rev-vdW-DF2 run on lanthanum platinum phosphide La3Pt3P2 (space group Cmcm), (001) slab, 7.7 Å thin film finished: work function = 4.20 eV
PET-OMAD-S (machine-learned potential) run on Hf2AsP(11-20) surface (space group R3m), 7.3 Å thin film finished: surface energy γ = 1.81 J/m2
GGA-PBEsol run on strontium iridium silicide SrIrSi (space group P4/nmm) finished: atomic volume = 23.1 Å3/atom
HSEsol run on titanium niobium silicide Ti3Nb3Si4 (space group Amm2), Hf-on-Ti substitution (6-fold site), 1 in every 9 substituted finished: N(E) within ~0.4 eV of EF = 0.259 states/eV per atom
r²SCAN run on PtIn6 intermetallic (space group P4/mmm), Co-on-Pt substitution, 1 in every 4 substituted finished: N(E) within ~0.4 eV of EF = 0.480 states/eV per atom
GGA-PBEsol run on yttrium oxide Y4O (space group Pm-3m), Hf-on-Y substitution (12-fold site), 1 in every 32 substituted finished: N(E) within ~0.4 eV of EF = 1.110 states/eV per atom
HSE06 run on cesium silver copper bromide Cs2AgCuBr6 (space group I4/mmm), (100) slab, 7.4 Å thin film finished: calculated Eg^dir = 1.497 eV
GGA-PBEsol run on hafnium zirconium cobalt silicide HfZr2Co4Si4 (space group Imm2) finished: heat of formation = -0.91 eV per atom
GGA-PBEsol run on In4Ga3Te6Se (space group P-1), neutral In interstitial, 28-atom cell finished: N(E) within ~0.4 eV of EF = 0.418 states/eV per atom
vdW-DF-cx run on CoPt2Ni (space group R-3m), (11-20) surface, 8.0 Å film finished: N(E) within ~0.2 eV of EF = 1.367 states/eV per atom, electron spin polarization in an energy window around EF = -59.70 %, largest local magnetic moment (spin contribution) = 2.078 μB
r2SCAN+D3(BJ) run on Ti2F3I3 (space group Amm2) finished: heat of formation = -2.23 eV per atom
PET-OMat-S (machine-learned potential) run on Pt3Ni5 (space group Cmmm), Co substituting for Pt (next to 8 Ni and 4 Pt), 1 in 12 finished: ΔE_sub = 0.03 eV
HISS+SOC run on Hg2Zn3S4Se(100) surface (space group I-4m2), 7.9 Å thin film finished: electron affinity (EA) = 3.98 eV
r²SCAN run on zirconium tin selenide ZrSn2Se6, P-on-Se substitution in a sheet, 1 in every 24 substituted finished: unit-cell edge length a = 6.697 Å, out-of-plane distance between the outermost atoms = 3.554 Å, mean distance between the dopant and its 3 nearest neighbours = 2.617 Å, per-atom area change ΔA/A0 = 0.608 %
HSE06 run on ceria (CeO2), C-on-O substitution, 6.25% C doping finished: calculated energy gap between occupied and unoccupied states = 0.997 eV, total spin moment ms of the cell = 2 μB, largest local magnetic moment (spin contribution) = 0.766 μB
r2SCAN+rVV10 run on lead tin telluride Pb5SnTe6 (space group P2/m), Sb-on-Te substitution (site 2 of 4), 1 in every 12 substituted (remark: doubtful: it includes the strain energy of another functional's geometry) finished: ΔE_sub = 1.21 eV
r²SCAN run on radium calcium arsenide RaCa2As2 (space group P-3m1), (10-11) slab, 11.2 Å thin film finished: calculated Eg^dir = 1.903 eV
HSE06 run on Sc4BiSbS2 (space group C2/c) finished: N(E) within ~0.4 eV of EF = 0.384 states/eV per atom, Sc2SbS–Sc2BiS mixing energy (Pmmn endmembers as reference) = 1.427 meV/atom
HSE06 run on IrNiGe2Si2 (space group R-3m), neutral Ni vacancy defect, pure-element reservoirs, 24-atom supercell (remark: doubtful: it includes the strain energy of another functional's geometry) finished: formation energy E_f = 1.92 eV
LDA run on Cs3AlGa2Bi3H3 (space group R3) finished: compression modulus = 28 GPa
LDA run on magnesium bismuth oxide MgBi2O6 (space group P42/mnm), (001) slab, 14.7 Å thin film (remark: doubtful: it includes the strain energy of another functional's geometry) finished: surface energy γ = 2.03 J/m2
GGA-PBEsol run on RbLaS2 (space group R-3m), neutral La vacancy, 28-atom cell finished: total spin moment ms of the cell = 3 μB, largest local magnetic moment (spin contribution) = 0.196 μB
AM05 run on nickel boride NiB (space group Cmcm), Br-on-B substitution, 1 in every 12 substituted (remark: doubtful: it includes the strain energy of another functional's geometry) finished: ΔE_sub = 6.71 eV
GGA-PBEsol run on RbAlPH(11-20) surface (space group P63mc), 9.9 Å thin film finished: electron affinity (EA) = 1.99 eV